DFT results

Within r²SCAN, the ordered Hf<sub>0.25</sub>Zr<sub>0.5</sub>Ti<sub>0.25</sub>O<sub>2</sub> (010) surface (Cmmm, orthorhombic) (10.3 Å film) is found to have a mean distance to the nearest neighbour of 1.988 Å, a distance between the film's outermost nuclei of 9.302 Å and a shortest distance between two atoms of 1.801 Å. Within LDA, the (100) surface of BaMnGe (P4/nmm) (7.9 Å film) (remark: doubtful: this method may have relaxed the cell to another structure than the given one) is found to have a work function of 2.67 eV. PbBaS<sub>2</sub> (R-3m, rhombohedral) was studied in r²SCANh, where its computed widest gap near the Fermi level equals 2.655 eV and its computed gap between filled and empty levels equals 2.655 eV. the ferroelectric TaLiO<sub>3</sub> (11-20) surface (R3c, rhombohedral) (7.8 Å film) was studied in PET-OMAD-S (machine-learned potential), where its surface energy equals 1.45 J/m2. CuCaP (P6<sub>3</sub>/mmc, hexagonal) was studied in GGA-PBEsol, where its volume equals 17.9 Å³/atom. A sheet of BN was studied in LDA, where its mean in-plane Young's modulus of the sheet equals 282.7 N/m. In experiments on Au (fcc, Fm-3m), the mean surface energy is 1.4 J/m². the fcc Au (001) surface (10.2 Å film) was studied in LDA (VWN) (remark: doubtful: it includes the strain energy of another functional's geometry), where its surface energy equals 1.38 J/m2. V12SnGeSi2 (Fm-3) was studied in GGA-PBE, where its computed band gap equals 0.00 eV. Within GGA-PBE, double perovskite ReLiSr<sub>2</sub>O<sub>6</sub> (Fm-3m, cubic) is found to have a highest zone-centre vibration of the computed cell of 811.3 cm⁻¹. Within MACE-MPA-0 (machine-learned potential), FeMnB<sub>2</sub> (Pmn2<sub>1</sub>, orthorhombic) is found to have a formation energy of -0.46 eV/atom. A neutral titanium antisite on the indium site (Ti<sub>In</sub>) in InTi<sub>3</sub>N<sub>4</sub> (Pm-3m, cubic) (32-atom cell, from the pure elements) was studied in GGA-PBEsol, where its formation energy equals -6.40 eV. Within SevenNet-l3i5 (machine-learned potential), the ordered Ga<sub>0.2</sub>Al<sub>0.8</sub>As (11-20) surface (R3m, rhombohedral) (8.1 Å film) is found to have a surface energy of 0.64 J/m2. the ilmenite SnZnO<sub>3</sub> (0001) surface (9.5 Å film) was studied in PET-OMat-S (machine-learned potential), where its surface energy equals 0.35 J/m2. Experiment gives HfTiO4 (orthorhombic, Pbcn) an optical gap of 3.42 eV (nanostructure, nanocrystalline sputtered film, allowed indirect transition, optical transmission). HfTiO4 (Pmn21) was studied in HSE, where its computed widest gap near the Fermi level equals 4.976 eV and its computed gap between filled and empty levels equals 4.976 eV. the CrTi<sub>2</sub>N<sub>3</sub> (010) surface (Immm, orthorhombic) (8.4 Å film) was studied in GGA-PBEsol, where its computed band gap equals 0.00 eV. Within PBE+D3, BaNa<sub>4</sub>Cs (P-6m2, hexagonal) is found to have a density of states within about 0.4 eV of the Fermi level of 0.754 states/eV per atom. Ga<sub>4</sub>PN<sub>3</sub> (Cm, monoclinic) was studied in PET-OMAD-S (machine-learned potential), where its energy of mixing from GaP and GaN in the R-3m structure equals 53.07 meV/atom. Within HSE, neutral interstitial lithium (Li<sub>i</sub>) in normal spinel Ga<sub>2</sub>CoO<sub>4</sub> (28-atom cell) is found to have a computed gap between filled and empty levels of 1.157 eV, a net spin moment of the cell of 1 μB and a largest spin moment on one atom of 2.689 μB. Within PET-OMat-S (machine-learned potential), TiAgGe (P-62m, hexagonal) is found to have an elastic constant C44 of 65.79 GPa. Within PBE+D3(BJ), a neutral tungsten vacancy (V<sub>W</sub>) (site 1 of 2) in MoW<sub>2</sub>TaSe<sub>8</sub> (Pmm2, orthorhombic) (24-atom cell, from the pure elements) is found to have a formation energy of 3.54 eV. ordered Au<sub>2</sub>PbAs<sub>0.5</sub>PSb<sub>0.5</sub> (Cm, monoclinic) was studied in RPBE (remark: doubtful: it includes the strain energy of another functional's geometry), where its energy of mixing from Au4Pb2P3Sb and Au4Pb2As3Sb in the Cm structure equals -2.756 meV/atom. Within r²SCAN, a free-standing 2D crystal of H<sub>2</sub>NiO<sub>2</sub> (P-3m1, trigonal) (1 layer) is found to have a hole mass (harmonic mean over directions) of 1.158 m_e and a largest spin moment on one atom of 1.685 μB. A sulfur atom occupying a chlorine lattice site (S<sub>Cl</sub>) (site 2 of 2) in ordered KCl<sub>0.6</sub>Br<sub>0.4</sub> (C2/m, monoclinic) (11.1% S) was studied in GGA-PBE, where its net spin moment of the cell equals 1 μB. Within HSE06@PBE, a free-standing 2D crystal of ZrSSe (P3m1, trigonal) (3 layers) (remark: doubtful) is found to have an ionization energy of 6.26 eV.